Calculated properties

We ran DFT (PBE) on Si4GeC3 (space group P-43m) (-3% biaxial strain in the (001) plane, other dimensions held) and found that its mean nearest-neighbour distance is 1.963 angstrom, its shortest C nearest-neighbour distance is 1.930 angstrom and its first-shell C bond distance (max.) is 1.939 angstrom.

When Ni₆PtIrSi₈ (space group Pm) (-1.2% isotropic strain within the (001) plane) is calculated with DFT (PBEsol), the lattice parameter along the a axis is 5.135 angstrom, the cell length b is 3.348 angstrom, the c-axis lattice parameter is 11.55 angstrom, the theoretical density is 8.063 g/cc, the mean nearest-neighbour distance is 2.289 angstrom and the shortest Pt nearest-neighbour distance is 2.355 angstrom.

When a 2D sheet of BiSnSbTe₄ is calculated with DFT-LDA, the calculated bandgap energy is 0.7 eV.

We ran GFN1-xTB (tight binding) on VTiCN (space group P4/mmm) and found that its single-crystal elastic constant C44 is 119.0 GPa, its Poisson's ratio (Hill) is 0.297, its aggregate compressional wave velocity VP is 8.088 km/s, its transverse sound velocity vt of the polycrystalline aggregate is 4.347 km/s and its elastic-constant Debye temperature TD is 700.2 K.